At the RPBE on r2SCAN geometries level, substitutional nickel (Ni_W) in tungsten (W) (Pm-3n) (the lowest of the inequivalent sites) (remark: not checked against measurements) shows a solution energy of Ni relative to bulk Ni of 0.54 eV.
At the PBEsol on rescaled r2SCAN geometries level, the bound F–vacancy pair, with the vacancy on the C site, in hafnium carbide (HfC) (Fm-3m) (F next to 6 Hf, including the vacancy's formation, F taken from HF with release of H2, removed C referred to the pure element) (remark: not checked against measurements) shows a dissolution energy neglecting zero-point vibrations of -0.21 eV and an E_sol incl. r2SCAN ZPE of -0.28 eV.
According to RPBE on r2SCAN geometries, Na on Al's site in Ru2Al3 (I4/mmm) (the lowest of the inequivalent sites, rich limits set by the pure elements or spontaneous vacancies, ignoring other compounds) (remark: not checked against measurements) has a Na impurity formation energy in the Ru-rich limit, referenced to bulk Na of 2.45 eV and a Na impurity formation energy in the Al-rich limit, referenced to bulk Na of 3.57 eV.
According to RPBE on r2SCAN geometries, a bismuth-for-nitrogen substitution (Bi_N) in hafnium nitride (HfN) (Fm-3m) (remark: not checked against measurements) has a solution energy of Bi relative to bulk Bi and N2 of 11.30 eV.
According to RPBE on r2SCAN geometries, Os on Nb's site in Nb2N (P-31m) (rich limits set by the pure elements or spontaneous vacancies, ignoring other compounds) (remark: not checked against measurements) has an Os impurity formation energy in the Nb-rich limit, referenced to bulk Os of 2.56 eV and an Os impurity formation energy in the N-rich limit, referenced to bulk Os of 1.34 eV.
According to optB86b-vdW on r2SCAN geometries, Cd on N's site in MoN (Pnma) (rich limits set by the pure elements or spontaneous vacancies, ignoring other compounds) (remark: not checked against measurements; the perfect host can distort, which makes this less sure) has a Cd impurity formation energy in the Mo-rich limit, referenced to bulk Cd of 7.35 eV and a Cd impurity formation energy in the N-rich limit, referenced to bulk Cd of 8.43 eV.
According to PBEsol on r2SCAN geometries, one W interstitial in phosphorus-doped silica glass with one P per eight Si (charge +1, Fermi level at mid-gap, mean over cells' lowest sites) (remark: not checked against measurements; the glass is a bond-switching model) has a solution energy referenced to bulk W of 3.92 eV and a dissolution energy with respect to a free W atom of -5.23 eV.
According to r2SCAN, Au on Nb's site in NbSi2 (P6222) (remark: not checked against measurements) has an Au impurity formation energy, referenced to bulk Au and bulk Nb of 3.82 eV.
According to PBEsol on rescaled r2SCAN geometries, interstitial argon (Ar_i) in ScAl (Pm-3m) (most stable site, Ar next to 2 Al and 4 Sc, host Al displaced off the lattice sites, Ar taken from Ar gas) (remark: not checked against measurements) has a dissolution energy neglecting zero-point vibrations of 7.01 eV and an E_sol incl. r2SCAN ZPE of 7.06 eV.
According to RPBE on r2SCAN geometries, a magnesium-for-titanium substitution (Mg_Ti) in titanium diboride (TiB2) (P6/mmm) (rich limits set by the pure elements or spontaneous vacancies, ignoring other compounds) (remark: not checked against measurements; may not be converged with the cell's size) has a Mg impurity formation energy in the Ti-rich limit, referenced to bulk Mg of 3.08 eV and a Mg impurity formation energy in the B-rich limit, referenced to bulk Mg of -0.03 eV.
At the r2SCAN level, the bound Br–vacancy pair, with the vacancy on the Ta site, in ditantalum nitride (Ta2N) (P-31m) (Br next to 7 Ta and 4 N, including the vacancy's formation, Br taken from HBr with release of H2, removed Ta referred to the pure element) (remark: not checked against measurements) shows a dissolution energy neglecting zero-point vibrations of 4.79 eV and an E_sol (with ZPE) of 4.80 eV.
At the RPBE on r2SCAN geometries level, an excess Ag atom in non-crystalline Zr41Si11N48 (relaxed from the largest voids, mean over sites) (remark: not checked against measurements; a learned potential made the glass) shows a solution energy referenced to bulk Ag of 1.25 eV.
At the r2SCAN+rVV10 on r2SCAN geometries level, an excess Ni atom in non-crystalline Zr2Al2O7 (charge +3, Fermi level at mid-gap, mean over cells' lowest sites) (remark: not checked against measurements; a learned potential made the glass) shows a solution energy referenced to bulk Ni of 2.28 eV and a dissolution energy with respect to a free Ni atom of -2.56 eV.
According to RPBE on r2SCAN geometries, interstitial Cu in TaN (P-62m) (remark: not checked against measurements; may not be converged with the cell's size; it pushes an atom of N off its site) has a solution energy of Cu relative to bulk Cu of 6.72 eV.
At the PBE0-D3(BJ) on r2SCAN+rVV10 geometries level, one HF molecule in amorphous-phase GeSe2 (at one cell's lowest site, centred 3.02 Å from the nearest atom of the undisturbed glass, closest contact H to Se 2.25 Å) (remark: not checked against measurements; a learned potential made the glass) shows an insertion energy (from the gas phase, negative when bound) of -0.37 eV.
According to RPBE on r2SCAN geometries, an extra Pt atom in amorphous Ni50Zr50 (relaxed from the largest voids, mean over sites) (remark: not checked against measurements; a learned potential made the glass) has a solution energy referenced to bulk Pt of -1.46 eV and a saddle-point energy of the lowest-barrier hop relative to bulk Pt of -0.45 eV.